Calculated properties

Calculations on cesium bismuth telluride (CsBiTe2) (R3m, No. 160) with GGA-PBEsol (remark: doubtful) yield a ⟨ε∞⟩ of 11.31 and a polarization-averaged long-wavelength refractive index of 3.363.
Calculations on Ag2BiSbO4 (C2) with GGA-PBEsol (remark: doubtful) yield a ⟨ε∞⟩ of 6.262 and a polarization-averaged long-wavelength refractive index of 2.502.
Calculations on KSbF6 (Fm-3m) (+1.5% uniaxial strain along [001], other dimensions held) with GGA-PBEsol yield a ⟨ε∞⟩ of 1.653, a polarization-averaged long-wavelength refractive index of 1.286 and a birefringence Δn (ne − no) of -0.002.
Calculations on B2Al2P3Sb (Cm, No. 8) with GGA-PBEsol (remark: doubtful) yield a ⟨ε∞⟩ of 10.72 and a polarization-averaged long-wavelength refractive index of 3.275.
Calculations on AgCdSbS4 (I-4, No. 82) with GGA-PBEsol (remark: doubtful) yield a ⟨ε∞⟩ of 7.011 and a polarization-averaged long-wavelength refractive index of 2.648.
Calculations on GaBr2I (P63/mmc, No. 194) with GGA-PBEsol (remark: doubtful: it relaxed to a cell whose proportions differ from the given one's by over 8%) yield a ⟨ε∞⟩ of 5.607 and a polarization-averaged long-wavelength refractive index of 2.368.
Calculations on Cd2InSbO6 (R3) with GGA-PBEsol (remark: doubtful) yield a ⟨ε∞⟩ of 5.251 and a polarization-averaged long-wavelength refractive index of 2.292.
Calculations on Ag2Ge4O9 (Pca21, No. 29) with GGA-PBEsol (remark: doubtful) yield a ⟨ε∞⟩ of 4.607 and a polarization-averaged long-wavelength refractive index of 2.146.